Er-doped wurtzite AlN with Er on 16.7% of cation sites (stress-free, one quasi-random Al40Er8N48 cell, single domain) was studied in GGA-PBEsol (remark: not checked against measurements), where its stiffness tensor element c11 equals 304 GPa, its stiffness tensor element c12 equals 136 GPa, its stiffness tensor element c13 equals 119 GPa, its stiffness tensor element c33 equals 267 GPa and its stiffness tensor element c44 equals 91 GPa.

Mg-doped wurtzite ZnO with Mg on 16.7% of cation sites ((0001) film at 0% biaxial strain, one quasi-random Zn40Mg8O48 cell, single domain) was studied in GGA-PBEsol (remark: not checked against measurements), where its stiffness tensor element c11 equals 200 GPa, its stiffness tensor element c12 equals 120 GPa, its stiffness tensor element c13 equals 106 GPa, its stiffness tensor element c33 equals 204 GPa and its stiffness tensor element c44 equals 38 GPa.

Within LDA, Lu-doped wurtzite Ga0.75Sc0.25N with Lu on 4.17% of cation sites (stress-free, one quasi-random Ga34Sc12Lu2N48 cell, single domain) (remark: not checked against measurements) is found to have a stiffness tensor element c11 of 292 GPa, a stiffness tensor element c12 of 146 GPa, a stiffness tensor element c13 of 126 GPa, a stiffness tensor element c33 of 247 GPa and a stiffness tensor element c44 of 76 GPa.

wurtzite AlN co-doped with Ca (16.7% of cation sites) and Si (16.7% of cation sites) ((0001) film at +1% biaxial strain, one quasi-random Al32Ca8Si8N48 cell, single domain) was studied in LDA (remark: not checked against measurements), where its stiffness tensor element c11 equals 295 GPa, its stiffness tensor element c12 equals 123 GPa, its stiffness tensor element c13 equals 106 GPa, its stiffness tensor element c33 equals 274 GPa and its stiffness tensor element c44 equals 93 GPa.

wurtzite GaN co-doped with Mg (6.25% of cation sites) and Mo (2.08% of cation sites) (stress-free, one quasi-random Ga44Mg3MoN48 cell, single domain) was studied in LDA (remark: not checked against measurements), where its stiffness tensor element c11 equals 343 GPa, its stiffness tensor element c12 equals 135 GPa, its stiffness tensor element c13 equals 100 GPa, its stiffness tensor element c33 equals 367 GPa and its stiffness tensor element c44 equals 89 GPa.

Within r²SCAN, Gd-doped wurtzite GaN with Gd on 16.7% of cation sites ((0001) film at +1% biaxial strain, one quasi-random Ga40Gd8N48 cell, single domain) (remark: not checked against measurements) is found to have a stiffness tensor element c11 of 270 GPa, a stiffness tensor element c12 of 117 GPa, a stiffness tensor element c13 of 104 GPa, a stiffness tensor element c33 of 273 GPa and a stiffness tensor element c44 of 78 GPa.

Within r2SCAN+rVV10, polar orthorhombic (Pca21) Hf0.5Zr0.5O2 with C on 6.25% of the cation sites (stress-free, one quasi-random Hf15Zr15C2O64 cell, single domain, axis 1 the long one and 3 along the polarization as counted from fluorite) (remark: not checked against measurements) is found to have a stiffness tensor element c11 of 354 GPa, a stiffness tensor element c22 of 365 GPa, a stiffness tensor element c33 of 376 GPa, a stiffness tensor element c23 of 126 GPa, a stiffness tensor element c13 of 114 GPa and a stiffness tensor element c12 of 133 GPa.